First-principles data

HgZr5Se4 (R3m, rhombohedral) | HSE06 | computed band gap: 0.00 eV